Calculated properties

| crystal | symmetry | system | functional | remark | result |
|---|---|---|---|---|---|
| dysprosium oxide | Ia-3 | Ce atom occupying a Dy lattice site, Wyckoff 8a site with 6 O neighbours, mean distance 2.28 Å, chemical potentials set to the elemental phases | r2SCAN with HSE06 band edges | the guest's 4f shell is frozen; not checked against measurements | defect formation energy with EF halfway between the VBM and CBM -0.29 eV; defect charge state q (EF at midgap) 1 e |
| N on O's site with added H near the interface of amorphous Al2O3 on bixbyite In2O3(001) | - | 7.2 Å into the bixbyite In2O3 from interface 1 | HISS | one site in one model; the passivant doesn't stay bonded at the defect; includes a wider rearrangement of the stack; an unsure charge correction; its depth differs with its charge; the same calculation in HSE06 missed its lab check | ε(+5/0) − E_VBM of bixbyite In2O3 1.88 eV |
| an extra H atom in amorphous W2C | - | mean over cells | DFT (r2SCAN) | not checked against measurements; a learned potential made the glass | ZPE correction to the solution energy at the lowest-energy site, relative to gaseous H2 0.06 eV; zero-point shift in the permeation activation energy relative to H2(g) 0.07 eV; zero-point correction to the activation energy of diffusion 0.01 eV |
| aqueous [GeCl3]⁻ | - | trigonal pyramidal, singlet | B3LYP-D4/C-PCM with no outer waters | - | Ge–Cl bond length 2.361 angstrom |
| amorphous InGaZnO4 with a surface OH density of 6.9 nm⁻² | - | band of the bend of OH bonded to Ga (mixed with the rock of CH3 bonded to Si; one mode per cell) at the reacting site after the step O-H* + SiMe3(NMe2) → O-SiMe3* + HNMe2, lateral cell size 1.2 nm² | DFT (PBEsol) | not checked against measurements; one small patch, and a learned potential made the glass; the product may have lower forms; rough, from few k-points | IR band intensity per simulation cell (sum over both field directions parallel to the surface) 84 km/mol |
| the gas-phase protolysis SiHCl3 + PH3 → PH2SiCl3 + H2 | - | - | ωB97M-V//ωB97X-D3(BJ) | - | heat of reaction ΔH at 298 K -8.9 kJ/mol; reaction Gibbs energy ΔrG at 100 °C and 1 bar -0.6 kJ/mol; reaction Gibbs energy ΔrG at 200 °C and 1 bar 1.2 kJ/mol; reaction Gibbs energy ΔrG at 300 °C and 1 bar 2.6 kJ/mol; reaction Gibbs energy ΔrG at 400 °C and 1 bar 3.7 kJ/mol |
| gas-phase dissociation CoCp(PF3)⁻ → CoCp⁻ + PF3 | - | - | ωB97M-V//ωB97X-D3(BJ) | not checked against measurements; a structure keeps a stray imaginary mode | E_diss at 0 K 2.14 eV |
| a-Ga-Zn-O (cation ratio Ga:Zn = 1:1) | - | O atom (bonded to 2 Ga and 2 Zn; 4.00 Å from the defect) at interstitial H (charge +1; as a hydroxyl; nearest metals Zn at 2.4 Å, Zn at 2.5 Å, Zn at 2.5 Å, Ga at 3.0 Å and Zn at 3.0 Å) | LAK on r2SCAN geometries | such values missed their lab check; a learned potential made the glass | NQCC C_Q for ¹⁷O 1.31 MHz |
| gaseous Co(NCMe) | - | name: (acetonitrile)cobalt | ωB97M-V//ωB97X-D3(BJ) | not checked against measurements; a ground state's spin is unsure; spin-contaminated | adiabatic electron affinity (AEA) with the anion as a loose complex of fragments 0.77 eV |
| 3C-SiC (F-43m) with O on 3.12% of the Si sites (1.5×10²¹ cm⁻³) | - | periodic array of neutral dopants, at the undoped r2SCAN lattice, site symmetry mm2, no spin-orbit coupling | DFT (r2SCAN) | not checked against measurements | doping-induced energy shift of the lowest VBM sublevel, minority spin -0.085 eV; spectral weight of the lowest VBM-derived level (minority spin) 31 %; shift of the second-lowest minority-spin VBM-derived level upon doping 0.029 eV; VBM spectral weight in the second lowest of its split levels (minority spin) 30 %; doping-induced shift of the third-lowest split valence-band-edge level in the minority-spin channel 0.148 eV; spectral weight of the 3rd-lowest sublevel of the split valence band maximum, minority-spin channel 26 % |
| aqueous cleavage of the Si-O bond of SiH(CH3)2-OSiH3 (a cluster model of a silylated oxide or low-k film) by water (helped by H3PO4) | - | associative pathway, 3 additional explicit waters, etchant concentration 1 mol/L | ωB97M-V/SMD//B3LYP-D4 | this method missed its lab check | Gibbs free energy barrier at 25 °C (largest rise from the reactants or any preceding minimum) 94.3 kJ/mol; base-10 logarithm of the per-bond Eyring rate in s⁻¹ at 25 °C and an etchant concentration of 1 mol L⁻¹ -3.7; per-bond log_10(k_TST/L mol⁻¹ s⁻¹) at 25 °C in the dilute limit -3.7 |
| C-type lanthanum oxide | - | S atom occupying an O lattice site | r2SCAN with HSE06 band edges | r2SCAN misplaces the host's 4f levels; the host's gap may be too narrow; the carriers probably lie mostly on the host's atoms | ε(−1/0) − Ev 4.45 eV; Ec − ε(−1/0) 0.47 eV |
| amorphous HfO2 with a surface fluorine density of 6.7 nm⁻² | - | Cl atom (bonded to Al) of intact adsorbed AlCl3, surface coverage 0.84 nm⁻² | HSE06 ΔSCF on r2SCAN+rVV10 geometries | its lab check passed, but had no case like this; one small patch, and a learned potential made the glass; the surface is metastable, as it has a lower form | EB(Cl 2p3/2) (adsorbate-free surface E_vac = 0, calibrated to one experimental line) 205.63 eV |
| beryllium selenide | F-43m | under (111)[11-2] shear, all other stress components relaxed | DFT (r2SCAN) | - | strain along the plane normal under 21% shear 0.4 %; strain along the plane normal under 24.5% shear 0.4 %; strain along the plane normal under 28% shear 0.4 %; strain along the plane normal under 31.5% shear 0.3 %; strain along the plane normal under 35% shear 0.2 %; strain along the plane normal under 38.5% shear 0.2 % |
| Nb2N | P-31m | interstitial F, another low site, F next to 6 Nb and 2 N, 2.17 Å from the nearest ideal Nb site | r2SCAN+rVV10 on rescaled r2SCAN geometries | not checked against measurements | ΔE without ZPE vs. the lowest-energy r2SCAN site (F next to 4 Nb and 3 N) 0.21 eV |
| α-cristobalite SiO2(101) with 4.9 single silanols per nm² | - | band of the Si-O stretch of OH bonded to Si (mixed with the bend of OH bonded to Si; motion of the slab's own bonds; 5 modes per cell) at the reacting site before the step O-H* + Hf(OEt)4 → O-Hf(OEt)3* + EtOH, 1.6 nm² cell | rev-vdW-DF2 | such values missed their lab check in r2SCAN+rVV10 | intensity-weighted ⟨ν̃_harm⟩ 894 cm-1 |
| the gas-phase protolysis WH2Cp2 + CH3CH(CH3)OH → WH(CH3CH(CH3)O)Cp2 + H2 | - | - | transition-state theory with Eckart tunneling on PW6B95-D3(BJ)//ωB97X-D3(BJ) | the same calculation in ωB97M-V missed its lab check on rates | decadic logarithm of the reaction rate constant in cm³ per molecule per second at 100 °C in the high-pressure limit -46.1; decadic logarithm of the reaction rate constant in cm³ per molecule per second at 200 °C in the high-pressure limit -39.7; decadic logarithm of the reaction rate constant in cm³ per molecule per second at 300 °C in the high-pressure limit -35.5; decadic logarithm of the reaction rate constant in cm³ per molecule per second at 400 °C in the high-pressure limit -32.4 |
| near-interface hydrogen interstitial in SiO2/4H-SiC(11-20) | - | 2.2 Å into amorphous SiO2 from interface 1, bonded to 1 O at charge +1 and to 1 O at charge -1, EF at the VBM of 4H-SiC, relative to H2 molecules | DFT (r2SCAN) | one site in one model; the H stays a proton, with its electrons on the stack's own atoms; its depth differs with its charge; not checked against measurements | E_form(q = -1) 1.14 eV |
| GaN(0001) with a full mixed monolayer on the first-layer Ga atoms (75% OH, 25% H2O) | - | band of the O-H stretch of weakly hydrogen-bonded OH bonded to Ga (the higher in wavenumber of 2 such; one mode per cell), lateral cell size 1.0 nm² | r2SCAN+rVV10 | the slab has an unscreened polarization field; rough for a hydrogen-bonded group | anharmonic vibrational frequency in the Morse approximation 3591 cm-1 |
| unpassivated Ge(111)-2×2 surface with germanium adatoms | - | reaction B(CH3)3(g) → B(CH3)2* + CH3* (dissociative adsorption; B(CH3)2 goes to the Ge rest atom and CH3 to the Ge adatom) at an adatom and the nearest rest atom (bare Ge and bare Ge), 1.66 nm² slab cell | transition-state theory on rev-vdW-DF2//r2SCAN+rVV10 | r2SCAN+rVV10 missed its lab check on barriers | log10(k/s⁻¹) from the adsorbed state at 300 °C 3.3; log10(k/s⁻¹) from the adsorbed state at 400 °C 4.7; log10(k/s⁻¹) from the adsorbed state at 500 °C 5.8 |
| HfO2 (monoclinic, (001) orientation) on SiO2 (amorphous) | - | O atom (bonded to 2 Hf at 1.90 to 1.99 Å with an angle of 116°; 3.6 Å from the defect's centre; 0.2 Å into the monoclinic HfO2 from the interface) at Y on Hf's site (charge -1; 0.9 Å into the monoclinic HfO2 from the interface) in a stack | PBEsol ΔSCF on HSE06 geometries | atoms' shifts narrowly missed their lab check; one small model of the interface | O 1s XPS chemical shift from the mean line inside the monoclinic HfO2 layer of the defect-free stack -1.17 eV; O 1s ΔBE, initial-state part (ref. mean line inside defect-free m-HfO2) -1.23 eV; final-state component of the O 1s CLS vs. the mean line in the interior of pristine m-HfO2 0.06 eV |
| Al(dmap)I2 adsorbed on Al/Cu-terminated θ-CuAl2(101) | - | dmap: 1-dimethylamino-2-propoxide | r2SCAN+rVV10//rev-vdW-DF2 | the same calculation in rev-vdW-DF2 missed its lab check; some starts fell apart, so it may be short-lived | surface binding energy of the adsorbate, Eb (negative if bound) -1.70 eV; ΔEf relative to Al(s), CH4(g), H2O(g), NH3(g), HI(g) and H2(g) -0.58 eV |
| niobium nitride | P-6m2 | Sc diffusion by exchange with a vacancy, Nb-site species + V_Nb pair, chemical-potential range cut off by elemental precipitation or spontaneous vacancies, stability against other compounds not imposed | RPBE on r2SCAN geometries | the same calculation in r2SCAN missed its lab check; diffusion in real samples may be far faster | Ea for diffusion, equilibrium cv, Nb-rich 5.50 eV; Ea for diffusion, equilibrium cv, N-rich 3.59 eV |
| aqueous scission of the silicon–oxygen bond in Si(OSiH3)F2-OSiH3 (a molecular model for SiO2) by H3PO4 in the presence of H3O⁺ | - | 1 M pre-complexed etchant, +3 explicit H2O, associative route | LC-ωPBE-D3(BJ)/SMD//B3LYP-D4 | this method missed its lab check | product-complex free energy at 25 °C, referenced to the free reactants 44.2 kJ/mol |
| gaseous FeO(OH) | - | name: hydroxooxoiron | G0W0@ωB97X-D3(BJ)//ωB97X-D3(BJ) | not checked against measurements; a ground state's spin is unsure | binding energy of occupied level 13 counted down from the HOMO, degenerate levels counted once 17.5 eV; binding energy of occupied level 14 counted down from the HOMO, degenerate levels counted once 26.8 eV; binding energy of occupied level 15 counted down from the HOMO, degenerate levels counted once 28.6 eV; binding energy of occupied level 16 counted down from the HOMO, degenerate levels counted once 30.2 eV |
| zinc-blende silicon carbide | - | vanadium atom occupying a Si lattice site, 3C polytype, charge 0, spin 1/2, about D2d symmetry, nucleus: C with 4 Si at 1.88 to 1.89 Å, 4.76 Å from the atom with the most spin, mean of 8 alike | hybrid DFT (HSE06) | - | A_iso(¹³C) 1.02 MHz; axial component b of the carbon-13 hyperfine tensor (A∥ = a + 2b) 0.15 MHz; ∫(ρ↑ − ρ↓) dV over the atom's Voronoi cell 0.000 electrons |
| phosphorus diffusing through bulk molybdenum | - | - | DFT (r2SCAN) | this method missed its lab check | Q (formation + migration) 4.04 eV |
| adsorbate-free wurtzite-type ZnO(10-10) | - | C atom (in C3H7O; bonded to H, O and 2 C) of the adsorbed product of the step Ti(OiPr)4 → Ti(OiPr)3* + OiPr*, surface coverage 0.75 nm⁻² | HSE06 ΔSCF on r2SCAN+rVV10 geometries | not checked against measurements; the product may have lower forms | core-level C 1s binding-energy shift (relative to C bonded to H, O and 2 C in gaseous Ti(OiPr)4) -0.91 eV |
| amorphous phase of In-Ga-Zn-O with 3:1:1 cation stoichiometry | - | O atom (neighbours Ga at 1.85 Å (which has 4 O), In at 2.07 Å (6 O), In at 2.14 Å (6 O)), quenched sample no. 5, free of defects, convolved with a 1 eV broadening function, energies calibrated on the observed peak of ZnO | r2SCAN with half a core hole | such values missed their lab check; a learned potential made the glass | O K-edge onset energy (σ = 0.25 Mb) 531.84 eV; center of gravity of the O K-edge absorption from 528 to 548 eV 538.57 eV; O K-edge XAS peak position (1st of 2 peaks) 534.8 eV; O K-edge photoabsorption peak location (no. 2 of 2) 538.3 eV |
| sinoite (disilicon dinitride oxide) | - | pair made of a F atom occupying an O lattice site and a P atom occupying a Si lattice site, charge +1, spin 1/2, about C1 symmetry, nucleus: N with 1 P at 1.65 Å and 2 Si at 1.77 to 1.78 Å, 1.65 Å from the atom with the most spin | hybrid DFT (HSE06) | - | isotropic part of the nitrogen-14 hyperfine tensor 16.8 MHz; ¹⁴N dipolar HFCC A_dip (A∥ = A_iso + 2A_dip) 7.63 MHz; ¹⁴N quadrupole coupling constant e²qQ/h -2.74 MHz; EFG asymmetry parameter η 0.70; ∫(ρ↑ − ρ↓) dV over the atom's Voronoi cell 0.134 electrons; local s-channel spin population (PAW-sphere projection) 0.007 electrons |
| am-In2O3 | - | O atom (bonded to 4 In at 2.10 to 2.31 Å) (the higher in coupling of 2 such), defect-free, melt-quenched sample 5 | LAK on r2SCAN geometries | such values missed their lab check; a learned potential made the glass | NQCC C_Q for ¹⁷O 3.21 MHz |
| Pd_4 cluster supported on a MoSe2 monolayer | - | putative global minimum, unreacted with the surface | r2SCAN+rVV10 | this method missed its lab check; this method wrongly makes the bulk metal magnetic | E_form per atom (vs. bulk metal) 1.71 eV |